Pt (Fm-3m), kink in the B step (close-packed, with a triangular microfacet) on the (111) surface, unreconstructed, from the vicinal (13 15 7) surface with kinks 9.7 Å apart and terraces 8.0 Å wide / RPBE on rescaled PBEsol geometries (remark: the same calculation in r2SCAN+rVV10 missed its lab check; not converged with the slab's thickness or the k-mesh) / kink formation energy Ek 257 meV / estimated mean kink–kink distance for noninteracting thermal kinks at T = 25 °C 3100 nm / estimated mean kink–kink distance for noninteracting thermal kinks at T = 200 °C 76 nm / estimated mean kink–kink distance for noninteracting thermal kinks at T = 400 °C 12 nm
cubic molybdenum (Mo) (Im-3m), kink in the [-111]-oriented step on the (211) surface, modeled as a stepped and kinked (15 7 10) surface, not reconstructed, inter-kink distance = 8.1 Å, terrace width = 11.6 Å / DFT-PBEsol (remark: not checked against measurements; not converged with the slab's thickness or the k-mesh; depends on the convention for the step's length, here its perpendicular projection) / kink formation energy (one of two distinct kink types) 219 meV
cubic titanium nitride (TiN) (Fm-3m), kink in the [010]-oriented step on the (100) surface, unreconstructed, from the vicinal (13 -1 3) slab (kink spacing 6.3 Å, terrace width 9.1 Å), averaged over the two kink types / RPBE on rescaled PBEsol geometries (remark: the same calculation in r2SCAN+rVV10 missed its lab check; a single point with large forces left, so relaxing it would change the energy) / kink formation energy Ek 459 meV
Rh (Fm-3m), kink in the A step (close-packed, with a square microfacet) on the (111) surface, unreconstructed, from the vicinal (15 13 23) surface with kinks 12.0 Å apart and terraces 8.7 Å wide / LDA on rescaled PBEsol geometries (remark: the same calculation in r2SCAN+rVV10 missed its lab check; not converged with the slab's thickness or the k-mesh) / kink formation energy Ek 251 meV / estimated mean kink–kink distance for noninteracting thermal kinks at T = 25 °C 2300 nm / estimated mean kink–kink distance for noninteracting thermal kinks at T = 200 °C 63 nm / estimated mean kink–kink distance for noninteracting thermal kinks at T = 400 °C 10 nm